## gas-phase reaction Bi(NEtMe)3 → Bi(NEtMe)2 + NEtMe
PBE0-D3(BJ) results
r(Bi-N), leaving ligand, reactant geometry: 2.137 Å
total Wiberg-Mayer bond order to the leaving ligand: 0.81
inverse compliance constant of the breaking bond: 207 N/m
Bader charge of the leaving ligand in the reactant: -0.50 e
D$_{e}$ (frozen fragment geometries): 212 kJ/mol

## quartz (SiO$_{2}$) in P3$_{2}$21, B dopant on a Si site
r²SCAN with HSE06 band edges results
remark: a further charge may be stable; this method missed its lab check
q$_{max}$ (stable charge states): 0.00 e
lowest stable charge state: -1 e

## Si, Ca interstitial defect, net spin moment: 0 μB for charge +2, 1 μB for charge +1
HISS results
remark: such values missed their lab check
E$_{em}$ for electron capture at q = +2 (vertical, if radiative): 0.24 eV
E$_{opt}$ (vertical), electron photoionization to the conduction band from charge +1: 0.28 eV
vertical emission energy for radiative hole capture at charge state +1: 1.13 eV
optical ionization energy (vertical) for hole detrapping from charge +2: 1.18 eV

## isolated neutral Au–Hg atom pair, lowest electronic state found, head-on collision, vs. center-of-mass energy
scalar-relativistic r²SCAN results
remark: not checked against measurements
minimum internuclear distance at a collision energy of 1 eV: 2.148 Å
minimum internuclear distance at a collision energy of 3 eV: 2.023 Å
minimum internuclear distance at a collision energy of 10 eV: 1.819 Å
minimum internuclear distance at a collision energy of 30 eV: 1.590 Å
minimum internuclear distance at a collision energy of 100 eV: 1.310 Å
minimum internuclear distance at a collision energy of 300 eV: 1.053 Å

## the gas-phase dissociation Et2O → CH3CH2OCH2CH2 + H, parent molecule: diethyl ether
B2GP-PLYP-D3(BJ)//ωB97X-D3(BJ) results
remark: not checked against measurements
D_0: 4.24 eV

## amorphous oxide with a metal composition of In:Ga:Zn = 4:1:1, In atom (bonded to 6 O; to 7 O without the defect; 3.23 Å from the defect) at interstitial H (charge -1; as a hydroxyl; nearest metals In at 2.3 Å, Zn at 2.4 Å, In at 2.5 Å, Zn at 2.5 Å and In at 2.7 Å)
HSE06 on r²SCAN geometries results
remark: such values missed their lab check, which had only other elements; a learned potential made the glass; it may ionize in a larger cell; metals trap two of the electrons, and in HSE06 such forms are almost never as stable as charge +1
¹¹⁵In NQCC (C_Q): 165 MHz

## adsorbate-free Ir(111), Cl atom (bonded to 3 Ir of the surface; one of 2 alike) of the adsorbed product of the step TiCl3* → TiCl2* + Cl* (earlier: TiCl4 dissociates at its bond to Cl), adsorbate coverage of 0.98 per nm²
r²SCAN ΔSCF on r²SCAN+rVV10 geometries results
remark: its lab check passed, but had no case like this; the product may have lower forms
Cl 2p3/2 core-electron binding energy (CEBE) from E$_{F}$ on a scale anchored to one measured line: 198.70 eV

## PtBr(CO) + CO dissociation channel of the isolated PtBr(CO)$_{2}$ molecule
PBE0-D3(BJ)//ωB97X-D3(BJ) results
remark: not checked against measurements
D_0: 1.19 eV

## beta-Si$_{3}$N$_{4}$, Sb dopant on a Si site, total spin moment of 1 μB in the 0 charge state and 0 μB in the -1 charge state, with a metastable structure in the 0 charge state
DD-r²SCAN results
remark: it has rearranged away from the named sites; one charge is never the lowest (negative U)
trap level E$_{t}$ − E$_{v}$ (0/−): 2.35 eV
trap depth E$_{c}$ − E$_{t}$ (0/−): 4.60 eV

## gaseous YH3, name: yttrium trihydride
ωB97X-D3(BJ) results
harmonic vibrational frequency of mode 1 of 6 (ascending order): 100 cm^-1
harmonic vibrational frequency of mode 2 of 6 (ascending order): 564 cm^-1
harmonic vibrational frequency of mode 3 of 6 (ascending order): 564 cm^-1
harmonic vibrational frequency of mode 4 of 6 (ascending order): 1447 cm^-1
harmonic vibrational frequency of mode 5 of 6 (ascending order): 1447 cm^-1
harmonic vibrational frequency of mode 6 of 6 (ascending order): 1523 cm^-1

## one Pd atom on free-standing monolayer 1H-MoSe2 with O in place of one Se of the upper face
rev-vdW-DF2 on r²SCAN+rVV10 geometries results
remark: not checked against measurements
energy barrier for penetration through the sheet from above, measured from the landing site: 2.94 eV
E$_{a}$ for penetration of the sheet from below, from the landing site: 3.17 eV

## gas-phase dissociative ionization e⁻ + SnMe3(OiPr) → SnMe3 + OiPr⁺ (rearranged) + 2 e⁻
ωB97M-V//ωB97X-D3(BJ) results
remark: not checked against measurements
thermochemical threshold at 0 K: 9.13 eV

## ligand-to-surface H transfer converting Ta(CH$_{3}$CH(CH$_{2}$)CH$_{3}$)Cl$_{4}$* to Ta(CH$_{3}$C(CH$_{2}$)CH$_{3}$)Cl$_{4}$* + H* on Al$_{3}$Ta(110) (Al-terminated)
optB88-vdW//rev-vdW-DF2 results
remark: this method puts whole depositions too far uphill
reaction energy for separately adsorbed reactants and products: 0.53 eV

## clean ruthenium (0001) surface, trimethoxy(propyl)silane adsorbed, 1.01 nm² supercell
transition-state theory on rev-vdW-DF2//r²SCAN+rVV10 results
remark: this method missed its lab check on desorption
Arrhenius desorption activation energy of the intact molecule at 250 °C: 1.37 eV
log10 k$_{des}$ (k$_{des}$ in s⁻¹) for desorption of the intact molecule at 150 °C: 3.9
log10 k$_{des}$ (k$_{des}$ in s⁻¹) for desorption of the intact molecule at 250 °C: 7.0
log10 k$_{des}$ (k$_{des}$ in s⁻¹) for desorption of the intact molecule at 350 °C: 9.1
log10 k$_{des}$ (k$_{des}$ in s⁻¹) for desorption of the intact molecule at 450 °C: 10.6

## OSG network (SiCOH) of composition Si$_{27}$C$_{18}$O$_{45}$H$_{54}$ with 1.5 silicon atoms per CH3 group, one CH4 molecule, at the transition state in the bottleneck of one cell, centered 2.17 Å from the nearest atom of the unperturbed glass, shortest contact H···H 2.23 Å
r²SCAN+rVV10 results
remark: the glass is a bond-switching model
13th highest harmonic vibrational wavenumber of the guest in the rigid glass: 190 cm^-1
14th highest harmonic vibrational wavenumber of the guest in the rigid glass: 100 cm^-1

## a free-standing (001) film of 3 cation layers cut from θ (C2/m) Al2O3, indexed on a 11.8 × 2.9 × 5.6 Å cell, bare
r²SCAN+rVV10 results
remark: not checked against measurements
cation sublattice layer spacing L1–L2 (L1 at the face with the higher vacuum level E$_{vac}$): 2.842 Å
cation sublattice layer spacing L2–L3 (L1 at the face with the higher vacuum level E$_{vac}$): 2.629 Å